Computed values

Na₆CaCl₈ (sodium calcium chloride) (Fm3̄m) by r2SCAN => chlorine 3p occupation number per atom 5.8, occupied Cl 3p band center relative to the valence band maximum -0.79 eV
CaMgAg4Zn2 (R-3m) by r2SCAN => ρλ along the worst axis 14.7 ×10⁻¹⁶ Ω m²